We ran r2SCAN on Pt₆ZnGa (P4/mmm, tetragonal) and found that its imaginary part of the interband dielectric function at 3 eV is 15 and its imaginary part of the interband dielectric function at 5 eV is 5.9.
We ran r2SCAN on CaMg8Rh4 (I4/mmm) and found that its imaginary part of the interband dielectric function at 0.5 eV is 68, its imaginary part of the interband dielectric function at 0.75 eV is 34, its imaginary part of the interband dielectric function at 1 eV is 22, its imaginary part of the interband dielectric function at 1.25 eV is 18, its imaginary part of the interband dielectric function at 1.5 eV is 15 and its imaginary part of the interband dielectric function at 2 eV is 12.
When Mg₂Pd₈P (P4/mmm, tetragonal) is calculated with r2SCAN, the formation energy from the elements is -0.55 eV atom⁻¹.
We ran r2SCAN on Ag₂HfSn (P4/mmm, tetragonal) and found that its formation energy from the elements is -0.09 eV atom⁻¹.
When Ni2RhZn (I4/mmm) is calculated with r2SCAN, the Ni magnetic moment is 0.60 μB and the Rh magnetic moment is 0.43 μB.
We ran r2SCAN on Hf2CuAl3 (R-3m) and found that its shortest Cu–Al distance is 2.56 Å and its shortest Hf–Al distance is 3.00 Å.
We ran r2SCAN on Pb2YSbO6 (Fm-3m) and found that its me* is 0.33 m0.
We ran r2SCAN on ZrCo₆Ga₅ (Cmmm, orthorhombic) and found that its formation energy from the elements is -0.24 eV atom⁻¹.
We ran r2SCAN on Ba₂Zr₇O₁₆ (R-3, rhombohedral) and found that its 15 component of the elastic stiffness tensor in Voigt notation is 10.5 GPa.
When LaMg₆Cu₂ (P4/mmm, tetragonal) is calculated with r2SCAN, the 400–700 nm absorption cross section per volume of a sphere in water in the small-particle limit is 13 μm²/μm³ and the 700–1350 nm absorption cross section per volume of a sphere in water in the small-particle limit is 3.2 μm²/μm³.
We ran r2SCAN on HfCuAu₂ (Pmmn, orthorhombic) and found that its (ρλ)_max (worst transport axis) is 17.1 ×10⁻¹⁶ Ω m².
We ran r2SCAN+rVV10 on TeSe (Fm-3m, cubic) and found that its shortest Te–Se distance is 2.99 Å.
When AgFeF₄ (Pmna, orthorhombic) is calculated with r2SCAN+U, the density is 4.91 g cm⁻³.
When Sr₃Mg₃Ag₈ (Immm, orthorhombic) is calculated with r2SCAN, the imaginary part of the interband dielectric function at 0.5 eV is 99, the imaginary part of the interband dielectric function at 0.75 eV is 52, the imaginary part of the interband dielectric function at 1 eV is 42, the imaginary part of the interband dielectric function at 1.25 eV is 27, the imaginary part of the interband dielectric function at 1.5 eV is 18 and the imaginary part of the interband dielectric function at 2 eV is 8.7.
We ran r2SCAN on Eu(SO₄)Cl (P2₁/c, monoclinic) and found that its number of electrons in occupied 3p states per Cl atom is 5.4, its occupied Cl 3p band centre relative to EF is -1.54 eV, its number of electrons in occupied 2p states per O atom is 4.8 and its occupied O 2p band centre relative to EF is -3.42 eV.
We ran r2SCAN on La₂CuZn₃ (Pmm2, orthorhombic) and found that its number of electrons in occupied 5d states per La atom is 2.7, its occupied La 5d band centre relative to EF is -1.96 eV, its number of electrons in occupied 4f states per La atom is 0.2, its occupied La 4f band centre relative to EF is -1.25 eV, its number of electrons in occupied 3d states per Cu atom is 9.7 and its occupied Cu 3d band centre relative to EF is -3.11 eV.
When Sc₂Fe₃Ir (R-3m, rhombohedral) is calculated with r2SCAN, the N(EF) including spin-orbit coupling is 0.39 per eV per atom and the cohesive energy with SOC is 5.18 eV atom⁻¹.
We ran r2SCAN on ZrV₆Sn₆ (P6/mmm, hexagonal) and found that its (ρλ)_max (worst transport axis) is 32.0 ×10⁻¹⁶ Ω m² and its transport spin polarization is 0.0 %.
When CsRb(SeH)₂ (I4/m, tetragonal) is calculated with r2SCAN+rVV10 shifted to the HSE06 gap, the n⊥c (λ = 589 nm) is 2.04 and the refractive index for 589 nm light polarised parallel to the c-axis is 1.91.
When Ag₂SnSe₃ (Cmc2₁, orthorhombic) is calculated with r2SCAN+rVV10, the average QTAIM atomic volume of Ag is 23.8 Å^3, the average QTAIM atomic volume of Sn is 22.0 Å^3 and the average QTAIM atomic volume of Se is 31.6 Å^3.
We ran r2SCAN on MnAu₃Zn₄ (C2/m, monoclinic) and found that its average net Bader charge per Mn atom is 0.64 e, its average net Bader charge per Au atom is -0.58 e and its average net Bader charge per Zn atom is 0.27 e.
When NiAl₁₂ (Im-3, cubic) is calculated with r2SCAN, the reflectivity for light of wavelength 450 nm is 82 %, the reflectivity for light of wavelength 550 nm is 84 %, the reflectivity for light of wavelength 633 nm is 84 % and the reflectivity for light of wavelength 650 nm is 84 %.
We ran r2SCAN on YPdAl₃ (Pnma, orthorhombic) and found that its reflectivity for light of wavelength 450 nm is 49 %, its reflectivity for light of wavelength 550 nm is 52 %, its reflectivity for light of wavelength 633 nm is 55 % and its reflectivity for light of wavelength 650 nm is 54 %.
We ran r2SCAN on Hf5Ti (P-62m) and found that its computed fundamental gap including spin–orbit effects is 0.00 eV.